At the r²SCAN level, cleavage through a sheet of Ga on Cu sites in the (100) plane of Cu (Fm-3m) (3.92 Ga per nm² or 1 per 4 primitive cells of the plane, neutral cell, cut between atomic planes 1.79 Å apart) (remark: this method missed its lab check) shows a change in relaxed work of separation per Ga atom (bulk-to-surface segregation energy, negative if embrittling) of -0.45 eV and a relative shift of the relaxed separation work from the pure-crystal value of -8.1 %.

At the DD-r²SCAN + one-dimensional multiphonon theory with HSE06 coupling level, the Hᵢ-Si_Al associate in α-Al₂O₃ (R3̄c) (total magnetic moment 1 μB for q = +1 and 0 μB for q = 0, metastable configuration at q = +1) (remark: one charge is never the lowest (negative U); such values missed their lab check badly, and real capture can be far faster) shows a hole capture cross section by direct multiphonon emission at 300 K for the defect in charge state 0 of 3.3e-23 cm².

According to r²SCAN, oxygen interstitial close to the amorphous Al₂O₃/amorphous InGaZnO₄ interface (depth 2.3 Å in a-Al₂O₃ from interface 1, q = +1: 1 Al, 1 In and 1 O neighbours, q = -2: 2 Al and 1 In neighbours) (remark: one site in one model; a metastable level in HSE06; the glass itself may hold the carrier; includes a wider rearrangement of the stack; the defect moves or rebonds away from this site; not converged with the cell's size; its depth differs with its charge; the same calculation in HSE06 missed its lab check) has a thermodynamic transition level ε(-1/-2) relative to the valence band maximum of amorphous InGaZnO₄ of 0.77 eV.

At the RPBE on r²SCAN geometries level, vacancy-mediated migration of hafnium in hexagonal VN (P6̄m2) (V-site substitutional–vacancy pair, vacancy also on the V site) (remark: the same calculation in r2SCAN missed its lab check; a structure wasn't relaxed in its final electronic state) shows a diffusion activation energy at constant vacancy concentration of 1.86 eV.

At the HSE06 at r²SCAN's lattice level, N on O's site next to N on O's site in rutile SnO2 (P42/mnm) (charge +2, C1 symmetry) shows a N–N bond length at the defect of 1.276 Å.

According to HSE06 (partly with r²SCAN force constants) + T-matrix and Boltzmann transport, the Fᵢ defect in alpha-Ga₂O₃ (R3̄c) (-1 charge state, 1 × 10²⁰ defects per cm³, excluding phonon scattering by free carriers) (remark: the same calculation in r2SCAN missed its lab check on dopants that give free carriers; the defect's scattering is probably a little low) has a κ_lat perpendicular to c at 300 K of 13.2 W/m·K and a κ_L ∥ c at 300 K of 14.6 W/m·K.

According to r²SCAN, an O atom (bonded to 4 In; to 3 In without the defect; 3.42 Å from the defect) at interstitial H (charge -1; as H on metal; nearest metals In at 1.9 Å, In at 1.9 Å, In at 2.4 Å, In at 3.1 Å and In at 3.2 Å) in amorphous indium gallium oxide with an atomic In:Ga ratio of 3:1 (remark: not checked against measurements; a learned potential made the glass; usually not the lowest form at this charge; without the cell's charged background, about 0.2 eV higher per unit of positive charge; with the core hole its sign may differ) has an initial-state O 1s binding energy relative to the average for oxygen in the defect-free film of -0.45 eV and an initial-state O 1s core-level shift (CLS) from the same atom's binding energy in the pristine structure of -0.28 eV.

According to r²SCAN ΔSCF, the Ta_Zr-Si_Zr associate in baddeleyite (ZrO₂) (charge -1, atom: Si with 3 O at 1.74 to 1.79 Å, part of the defect) (remark: such values missed their lab check; the frozen core may make Si's shifts 10 to 20% too large) has a Si 2p core-level shift with respect to Si_Zr in the 0 charge state of -3.13 eV, an initial-state contribution to the Si 2p core-level shift relative to substitutional Si on the Zr site in charge state 0 of -2.48 eV and a final-state contribution to the Si 2p core-level shift relative to Si on the Zr site in charge state 0 of -0.65 eV.

At the HSE06 level, the B_N defect in h-BN (P6₃/mmc) (at the measured lattice, charge -1, spin 1/2, about C3v symmetry, nucleus: N with 3 B at 1.42 to 1.46 Å, 2.61 Å from the atom with the most spin, mean of 6 alike) shows an isotropic hyperfine parameter A_iso of ¹⁴N of -0.47 MHz, a dipolar hyperfine coupling T of ¹⁴N (A∥ = A_iso + 2T) of 0.52 MHz, a ¹⁴N quadrupole coupling constant e²qQ/h of -0.71 MHz, an electric field gradient asymmetry parameter of 0.42, an integrated spin magnetization in the atom's Voronoi volume of 0.011 electrons and a net p-electron spin within the atom's projector augmented-wave sphere of 0.005 electrons.

According to rev-vdW-DF2, the band of the scissor of GeH2 bonded to C and Si (mixed with the rock of CH3 bonded to Ge; one mode per cell) at the reacting site after the step GeH3CH3(g) → GeH2CH3* + H* (at the two atoms of one dimer (bare Si and bare Si)) on pristine Si(001)(2×1) (cell area 2.4 nm²) (remark: not checked against measurements; the product may have lower forms) has an infrared intensity I_⊥ (per cell, field perpendicular to the surface plane) of 0.1 km/mol.

At the HISS + transition-state theory with r²SCAN prefactors level, an O vacancy occupied by two H in amorphous In-Ga-Zn oxide with In:Ga:Zn = 2:1:1 (averaged over sites) (remark: a learned potential made the glass; not checked against measurements; a larger cell would probably lower r2SCAN's barrier at some sites) shows a log10 of the lowest-barrier reaction rate (per second) from two H on metals to H₂ at 100 °C in charge state 0 of -8.2 and a log10 of the lowest-barrier reaction rate (per second) from two H on metals to H₂ at 250 °C in charge state 0 of -1.9.

According to PBEsol, rutile TiO2 with 1 W for Ti and 2 N for O in 16 formula units (lowest arrangement found, stress-free, space group Fmm2, the ideal rutile cell's axes a ≤ b) (remark: not checked against measurements) has a lattice parameter a of 4.609 Å, a lattice parameter b of 4.609 Å, a unit-cell dimension c of 2.951 Å, a V_cell/Z of 31.35 Å^3 and a max(abs(α − 90°), abs(β − 90°), abs(γ − 90°)) of 0.2 degrees.

At the RPBE//r²SCAN+rVV10 level, the reaction PH2C(CH3)3(g) → PHC(CH3)3* + H* (dissociative adsorption) at the two atoms of one dimer (bare As and bare As) on GaAs(001)-β2(2×4), clean (top-layer dimer, 2.55 nm² cell) (remark: r2SCAN+rVV10 missed its lab check on barriers) shows a ΔE‡ measured from the infinitely separated reactants of 1.21 eV and an E_a,rev (from an intermediate) of 0.77 eV.

According to r²SCAN, a Zn atom (bonded to 5 O; 3.00 Å from the defect) at an O vacancy holding one H (charge +1; as H on metal; the missing O was bonded to 1 In and 3 Zn; nearest metals In at 1.8 Å, Zn at 2.1 Å, Zn at 2.2 Å, Zn at 2.2 Å and In at 3.3 Å) in amorphous indium zinc oxide with an atomic In:Zn ratio of 1:3 (remark: not checked against measurements; a learned potential made the glass; without the cell's charged background, about 0.2 eV higher per unit of positive charge; with the core hole its sign may differ) has an initial-state Zn 1s binding energy relative to the average for zinc in the defect-free film of -0.12 eV and an initial-state Zn 1s core-level shift (CLS) from the same atom's binding energy in the pristine structure of 0.02 eV.

At the r²SCAN on PBEsol geometries level, randomly placed Cu atoms on Mo sites in cubic Mo (Im3̄m) (3.0 for every 100 atomic sites of the perfect crystal) shows an approximate percentage of the projected density of states at E_F on Mo atoms of 98 % and an approximate percentage of the projected density of states at E_F on Cu atoms of 2 %.

According to harmonic transition-state theory on RPBE//rev-vdW-DF2, the reaction Rh(cyclo[C(CHCH3)CHCHCHCH])* → Rh* + cyclo[C(CHCH3)CHCHCHCH]* on Rh(211) (remark: an adsorbate's ring lies on the surface, and has nearly left its metal; close to its periodic image, so may depend on the cell's size) has a log10 of the forward rate coefficient in s⁻¹ at 200 °C of 7.5, a log10 of the forward rate coefficient in s⁻¹ at 300 °C of 8.5 and a log10 of the forward rate coefficient in s⁻¹ at 400 °C of 9.1.